Formula & Case & Functional & Shortest bond from adsorbate Si to surface Rh [Å] & Shortest bond from adsorbate Si to surface Si [Å] \\
\hline
atomic Si adsorbed on Rh(211) precovered with 3.7 Si per nm² & 1.07 nm² cell & rev-vdW-DF2 & 2.44 & 2.73 \\